Computed values

With LDA, we obtain for ordered PbTe0.75S0.25 in Pm-3m (remark: doubtful: the cell and its end members may not have kept one structure) a ΔH_mix relative to PbS (Fm-3m) and PbTe (Fm-3m) of 62.14 meV atom⁻¹.

With PBE, we obtain for ordered PbTe0.25S0.75 in Pm-3m (remark: doubtful: the cell and its end members may not have kept one structure) a ΔH_mix relative to PbS (Fm-3m) and PbTe (Fm-3m) of 70.13 meV atom⁻¹.